We ran DFT (PBEsol) on F diffusion in bulk Ir (remark: the same calculation in r2SCAN missed its lab check) and found that its activation energy for diffusion (including any defect formation energy) is 3.27 eV.